{"compound": "V7Ru", "space_group": "I4/mmm", "method": "MACE-MPA-0 (machine-learned potential)", "shear modulus (Hill average) [GPa]": 66.80, "Young's modulus (Hill average) [GPa]": 181.6, "elastic constant C11 [GPa]": 300.9, "elastic constant C12 [GPa]": 198.2, "elastic constant C13 [GPa]": 150.2, "elastic constant C33 [GPa]": 337.5}
{"compound": "ScCr2AlO6", "space_group": "R3", "method": "MACE-MPA-0+D3(BJ) (machine-learned potential)", "shear modulus (Hill average) [GPa]": 95.97, "Young's modulus (Hill average) [GPa]": 250.6, "elastic constant C11 [GPa]": 347.6, "elastic constant C12 [GPa]": 173.4, "elastic constant C13 [GPa]": 143.6, "elastic constant C33 [GPa]": 322.0}
{"compound": "Cu2CoHfSe4", "space_group": "I-42m", "method": "PET-OMat-S (machine-learned potential)", "shear modulus (Hill average) [GPa]": 13.55, "Young's modulus (Hill average) [GPa]": 38.04, "elastic constant C11 [GPa]": 79.16, "elastic constant C12 [GPa]": 62.61, "elastic constant C13 [GPa]": 58.97, "elastic constant C33 [GPa]": 75.46}
{"compound": "Co2Au5Si", "space_group": "Pbam", "method": "PET-OMat-S (machine-learned potential)", "shear modulus (Hill average) [GPa]": 30.51, "Young's modulus (Hill average) [GPa]": 84.98, "Poisson's ratio (Hill average)": 0.393, "longitudinal speed of sound in a polycrystal [km/s]": 3.442, "transverse speed of sound in a polycrystal [km/s]": 1.448, "elastic Debye temperature [K]": 192.9}
{"compound": "K2MnF4", "space_group": "I4/mmm", "method": "SevenNet-0 (machine-learned potential)", "shear modulus (Hill average) [GPa]": 15.07, "Young's modulus (Hill average) [GPa]": 39.70, "elastic constant C11 [GPa]": 67.68, "elastic constant C12 [GPa]": 16.60, "elastic constant C13 [GPa]": 21.69, "elastic constant C33 [GPa]": 70.44}
{"compound": "Zn2Pb2SbPAs2", "space_group": "P1", "method": "PET-OMAD-S (machine-learned potential)", "shear modulus (Hill average) [GPa]": 19.44, "Young's modulus (Hill average) [GPa]": 51.01, "Poisson's ratio (Hill average)": 0.312, "longitudinal speed of sound in a polycrystal [km/s]": 3.294, "transverse speed of sound in a polycrystal [km/s]": 1.721, "elastic Debye temperature [K]": 191.5}
{"compound": "TlPtPO6", "space_group": "P312", "method": "MACE-MPA-0 (machine-learned potential)", "shear modulus (Hill average) [GPa]": 50.83, "Young's modulus (Hill average) [GPa]": 132.2, "elastic constant C11 [GPa]": 276.4, "elastic constant C12 [GPa]": 127.6, "elastic constant C13 [GPa]": 52.82, "elastic constant C33 [GPa]": 112.2}
{"compound": "Mo2W5", "space_group": "R-3m", "system": "in the Ta2W5 lattice", "method": "EAM (force field)", "shear modulus (Hill average) [GPa]": 136.8, "Young's modulus (Hill average) [GPa]": 350.1, "elastic constant C11 [GPa]": 443.8, "elastic constant C12 [GPa]": 171.7, "elastic constant C13 [GPa]": 175.8, "elastic constant C33 [GPa]": 441.0}
{"compound": "TaTi5C2", "space_group": "Pm", "method": "PET-OMat-S (machine-learned potential)", "shear modulus (Hill average) [GPa]": 55.68, "Young's modulus (Hill average) [GPa]": 147.9, "Poisson's ratio (Hill average)": 0.328, "longitudinal speed of sound in a polycrystal [km/s]": 5.882, "transverse speed of sound in a polycrystal [km/s]": 2.976, "elastic Debye temperature [K]": 405.7}
{"compound": "Y6NbSe12", "space_group": "R-3", "method": "MACE-MPA-0 (machine-learned potential)", "shear modulus (Hill average) [GPa]": 12.78, "Young's modulus (Hill average) [GPa]": 34.86, "elastic constant C11 [GPa]": 58.63, "elastic constant C12 [GPa]": 39.67, "elastic constant C13 [GPa]": 30.26, "elastic constant C33 [GPa]": 65.60}
{"compound": "VCo2Pt", "space_group": "P4/mmm", "method": "SevenNet-0 (machine-learned potential)", "shear modulus (Hill average) [GPa]": 56.08, "Young's modulus (Hill average) [GPa]": 155.9, "elastic constant C11 [GPa]": 292.9, "elastic constant C12 [GPa]": 245.6, "elastic constant C13 [GPa]": 195.7, "elastic constant C33 [GPa]": 279.3}
{"compound": "ZrCo2Ge3", "space_group": "I4/mmm", "method": "PET-OMat-S (machine-learned potential)", "shear modulus (Hill average) [GPa]": 63.89, "Young's modulus (Hill average) [GPa]": 165.3, "elastic constant C11 [GPa]": 202.2, "elastic constant C12 [GPa]": 78.09, "elastic constant C13 [GPa]": 99.21, "elastic constant C33 [GPa]": 255.8}
{"compound": "RbKLi2Cd2Te4", "space_group": "C222", "method": "MACE-MPA-0 (machine-learned potential)", "shear modulus (Hill average) [GPa]": 5.21, "Young's modulus (Hill average) [GPa]": 14.10, "Poisson's ratio (Hill average)": 0.354, "longitudinal speed of sound in a polycrystal [km/s]": 2.302, "transverse speed of sound in a polycrystal [km/s]": 1.095, "elastic Debye temperature [K]": 113.9}
{"compound": "Mn2Rh3Sb", "space_group": "P-3m1", "method": "PET-OMat-S (machine-learned potential)", "shear modulus (Hill average) [GPa]": 41.28, "Young's modulus (Hill average) [GPa]": 114.4, "elastic constant C11 [GPa]": 259.3, "elastic constant C12 [GPa]": 132.5, "elastic constant C13 [GPa]": 110.3, "elastic constant C33 [GPa]": 284.5}
{"compound": "TaV5O12", "space_group": "C2/m", "method": "PET-OMat-S (machine-learned potential)", "shear modulus (Hill average) [GPa]": 107.8, "Young's modulus (Hill average) [GPa]": 278.7, "Poisson's ratio (Hill average)": 0.292, "longitudinal speed of sound in a polycrystal [km/s]": 8.218, "transverse speed of sound in a polycrystal [km/s]": 4.452, "elastic Debye temperature [K]": 672.5}
{"compound": "TaTi3P2", "space_group": "I4mm", "method": "r2SCAN meta-GGA", "shear modulus (Hill average) [GPa]": 97.01, "Young's modulus (Hill average) [GPa]": 246.9, "elastic constant C11 [GPa]": 260.8, "elastic constant C12 [GPa]": 144.0, "elastic constant C13 [GPa]": 113.4, "elastic constant C33 [GPa]": 374.5}
{"compound": "KAuCdS2", "space_group": "P2/c", "system": "on the lattice of KAuCdSe2", "method": "PET-MAD-S 1.6 (machine-learned potential)", "shear modulus (Hill average) [GPa]": 6.74, "Young's modulus (Hill average) [GPa]": 17.45, "Poisson's ratio (Hill average)": 0.295, "longitudinal speed of sound in a polycrystal [km/s]": 2.209, "transverse speed of sound in a polycrystal [km/s]": 1.190, "elastic Debye temperature [K]": 129.0}
{"compound": "CsGeBiBr6", "space_group": "P312", "method": "r2SCAN meta-GGA", "shear modulus (Hill average) [GPa]": 3.61, "Young's modulus (Hill average) [GPa]": 9.80, "elastic constant C11 [GPa]": 20.57, "elastic constant C12 [GPa]": 12.43, "elastic constant C13 [GPa]": 8.99}
{"compound": "FeZnPb2O6", "space_group": "R3", "method": "PET-OMat-S (machine-learned potential)", "shear modulus (Hill average) [GPa]": 49.57, "Young's modulus (Hill average) [GPa]": 130.9, "elastic constant C11 [GPa]": 208.7, "elastic constant C12 [GPa]": 104.1, "elastic constant C13 [GPa]": 77.15, "elastic constant C33 [GPa]": 171.4}
{"compound": "ZnPdAg3", "space_group": "Cm", "method": "PET-MAD-S 1.6 (machine-learned potential)", "shear modulus (Hill average) [GPa]": 31.11, "Young's modulus (Hill average) [GPa]": 84.58, "Poisson's ratio (Hill average)": 0.359, "longitudinal speed of sound in a polycrystal [km/s]": 3.732, "transverse speed of sound in a polycrystal [km/s]": 1.749, "elastic Debye temperature [K]": 231.8}
{"compound": "SrLuAgSSe2", "space_group": "Cmcm", "method": "SevenNet-0 (machine-learned potential)", "shear modulus (Hill average) [GPa]": 20.41, "Young's modulus (Hill average) [GPa]": 54.09, "Poisson's ratio (Hill average)": 0.325, "longitudinal speed of sound in a polycrystal [km/s]": 3.516, "transverse speed of sound in a polycrystal [km/s]": 1.789, "elastic Debye temperature [K]": 206.0}
{"compound": "Ir5Ni4", "space_group": "I4/mmm", "method": "SevenNet-l3i5 (machine-learned potential)", "shear modulus (Hill average) [GPa]": 104.1, "Young's modulus (Hill average) [GPa]": 274.0, "elastic constant C11 [GPa]": 410.3, "elastic constant C12 [GPa]": 130.6, "elastic constant C13 [GPa]": 205.8, "elastic constant C33 [GPa]": 329.1}
{"compound": "Ag7In", "space_group": "Pmmm", "system": "in the Ag7Al lattice", "method": "PET-OMAD-S (machine-learned potential)", "shear modulus (Hill average) [GPa]": 42.06, "Young's modulus (Hill average) [GPa]": 114.2, "Poisson's ratio (Hill average)": 0.357, "longitudinal speed of sound in a polycrystal [km/s]": 4.150, "transverse speed of sound in a polycrystal [km/s]": 1.957, "elastic Debye temperature [K]": 257.9}
{"compound": "AgZn5", "space_group": "P4/mmm", "method": "PET-OMAD-S (machine-learned potential)", "shear modulus (Hill average) [GPa]": 16.85, "Young's modulus (Hill average) [GPa]": 47.88, "energy relative to the P-62m structure [meV/atom]": 38.54, "Poisson's ratio (Hill average)": 0.421, "longitudinal speed of sound in a polycrystal [km/s]": 3.845, "transverse speed of sound in a polycrystal [km/s]": 1.421}